Task: estimate the r2SCAN+rVV10 on rev-vdW-DF2 geometries result for an ordered monolayer of the thiol C12H23F3S (R-SH → RS* + H*, R = 12,12,12-trifluorododecyl, H* on a surface anion) on wurtzite ZnO, clean (10-10) surface (grafting density 3.98 molecules/nm², 2 per simulation cell) (remark: this kind of calculation missed its lab check; such changes were mostly too negative).
Answer: work function shift ΔΦ on coating (vacuum-level step, excluding band bending) 0.86 eV

Q: What does ωB97X-D3(BJ) give for the transition state of the gas-phase protolysis Ir(acac)3 + CH3OH → Ir(CH3O)(acac)2 + Hacac (singlet path; Hacac: acetylacetone (enol), acac: acetylacetonate)?
A: The Ir···O separation in the bond undergoing cleavage is 2.08 Å, the breaking-bond Ir-O MBO is 0.39, the H···O separation in the bond undergoing cleavage is 2.10 Å, the breaking-bond H-O MBO is 0.00, the interatomic distance R(Ir-O) of the incipient bond is 1.99 Å and the MBO of the forming Ir–O bond is 0.69.

Task: estimate the DD-PBE0 on HSE06 geometries result for the N-Cl pair (N(O)–Cl(O)) in monoclinic zirconia (No. 14) (charge -1, spin 1/2, on the O site with 4 Zr at a mean 2.21 Å and the O site with 3 Zr at a mean 2.09 Å, about C1 symmetry, nucleus: Zr with 6 O at 2.10 to 2.28 Å and 1 Cl at 2.42 Å, with the most spin).
Answer: ∫(ρ↑ − ρ↓) dV over the atom's Voronoi cell 0.380 electrons

Q: What does r²SCAN give for Bi diffusion via vacancies in tungsten carbide (No. 187) (replacing tungsten, with a tungsten-site vacancy as its partner) (remark: not checked against measurements; activation energies built on it missed their lab check)?
A: The migration barrier within the (001) plane is 4.62 eV, the upper bound on the migration barrier for three-dimensional diffusion is 4.82 eV and the highest saddle-point energy for solute jumps, relative to the most stable solute–vacancy pair is 1.35 eV.

Q: What does r2SCAN on HSE06 geometries give for F on O's site next to F on O's site in cubic Y2O3 (Ia-3) (charge +1, spin 1/2, about C1 symmetry, nucleus: O with 4 Y at 2.21 to 2.30 Å, 4.66 Å from the atom with the most spin) (remark: this charge is never the stable one; in a test radical the isotropic part was over 25% off the all-electron value)?
A: The isotropic hyperfine interaction with the oxygen-17 nucleus is -16.5 MHz and the anisotropic part b of the ¹⁷O hyperfine interaction (A∥ = a_iso + 2b) is -3.93 MHz.

Q: What does r2SCAN+rVV10 give for a C atom (in C2H5Ga; bonded to 3 H and C) of the adsorbed product of the step O-H* + O-GaEt2* → (O)2GaEt* + C2H6 (earlier: GaEt3 binds at O-H and loses Et as C2H6) on hydroxylated β-Ga2O3(010) (5.8 terminal OH/nm², 5.8 bridging OH/nm²) (adsorbate coverage of 0.73 per nm²) (remark: the product may have lower forms)?
A: The r(C-H) is 1.09 Å, the bond length d(C-C) is 1.53 Å and the height relative to the topmost heavy atom of the surface before adsorption is 2.3 Å.

Q: What does r²SCAN give for the Ge interstitial in dinickel silicide (No. 62) (remark: not checked against measurements; it pushes an atom of Si off its site)?
A: The heat of solution of Ge from bulk germanium is 4.29 eV.

Task: estimate the HSE06 ΔSCF on r2SCAN+rVV10 geometries result for an F atom (in C4F5; bonded to C, and to Mg of the surface; one of 2 alike) of reacted hexafluorobutadiene (split into C4F5 (on Mg and O) and F (on Mg)) on bare MgO(100) (coverage 0.71 per nm²) (remark: its lab check passed, but had no case like this; other products may be lower).
Answer: BE(F 1s) relative to E_vac of the surface prior to adsorption (single-line experimental calibration) 691.38 eV

Task: estimate the rev-vdW-DF2 result for the surface reaction Ta(CH3O)4(NH)(ads) → Ta(CH3OH)(CH3O)3N(ads) on N-terminated ε-TaN(10-11) (remark: this method missed its lab check).
Answer: energy barrier for the surface reaction from the adsorbed initial state 1.24 eV

Task: estimate the r²SCAN result for the C-Al pair (C(N)–Al(Si)) in sinoite (disilicon dinitride oxide) (charge 0, C1 symmetry, local vibrational mode: the only one, in a phonon gap) (remark: its lab check passed, but had no case like this).
Answer: Δω_harm (¹²C→¹³C at defect C) -22.5 cm^-1

Task: estimate the GGA-PBEsol result for a 2-atom Bi cluster on bare β-Mo2N(001) (lowest flat-lying form).
Answer: d_min(Bi-Bi) in the cluster 3.33 Å, shortest interatomic distance to N in the surface 2.50 Å, total Bader charge of the cluster -0.17 e, net spin magnetization of the cluster by Hirshfeld partitioning 0.0 μB and cluster adhesion energy referenced to the unrelaxed gas-phase cluster in its supported shape (positive means bound) 5.91 eV

Q: What does LAK on r2SCAN geometries give for an O atom (bonded to 3 In at 2.03 to 2.08 Å) in amorphous phase of In-Ga-Zn-O with 2:1:3 cation stoichiometry (melt-quench model no. 4, without defects) (remark: such values missed their lab check; a learned potential made the glass)?
A: The ¹⁷O C_Q is 4.24 MHz.

Task: estimate the harmonic transition-state theory on RPBE//rev-vdW-DF2 result for the elementary step CH3CH2CH2* → CH3CH2CH* + H* on the Al/Cu-terminated η2-CuAl(001) surface, with cell axes ordered b < c < a (remark: the barrier may be too low, as DFT didn't follow the whole path).
Answer: 200 °C forward rate constant, log10(k/s⁻¹) -6.3, 300 °C forward rate constant, log10(k/s⁻¹) -3.0, 400 °C forward rate constant, log10(k/s⁻¹) -0.6 and log10 kb (s⁻¹ per site, unit coverages) at 300 °C 2.0

Task: estimate the harmonic transition-state theory on optB88-vdW//rev-vdW-DF2 result for the reaction Ni(iPr-dad)2* → Ni(iPr-dad)* + iPr-dad* on Ni/Si-terminated NiSi(010) (axes b < a < c) (iPr-dad: 1,4-diisopropyl-1,4-diazabutadiene) (remark: the same calculation in rev-vdW-DF2 missed its lab check on barriers; the surface itself rearranges; the barrier may be far too high, as the path may not begin at the reactant's lowest pose; the saddle is mainly another motion than the bond's breaking).
Answer: 200 °C forward rate constant, log10(k/s⁻¹) 6.0, 300 °C forward rate constant, log10(k/s⁻¹) 7.3, 400 °C forward rate constant, log10(k/s⁻¹) 8.3, log10 kb (s⁻¹ per site, unit coverages) at 300 °C -15.0 and log10 of the reactive sticking probability at 300 °C 0.0

Q: What does HSE06+D3(BJ) give for an O dangling bond (backed by two Hf) with F in place of the O near the interface of amorphous HfO2 on monolayer WS2 (at a depth of 1.2 Å in amorphous HfO2 from interface 1) (remark: one site in one model; shallow levels aren't counted)?
A: The stable charge state q for all Fermi levels in the gap of the WS2 monolayer is 0.00 e.

Task: estimate the r2SCAN on HSE06 geometries result for the N-Al pair (N(O)–Al(In)) in bixbyite indium oxide (charge 0, spin 1/2, on the In site with 6 O at a mean 2.18 Å, about C1 symmetry, nucleus: Al with 5 O at 1.96 to 2.02 Å and 1 N at 2.01 Å, part of the defect, 2.01 Å from the atom with the most spin).
Answer: aluminum-27 nuclear quadrupole coupling eQV_zz/h -5.77 MHz and ∫(ρ↑ − ρ↓) dV over the atom's Voronoi cell -0.007 electrons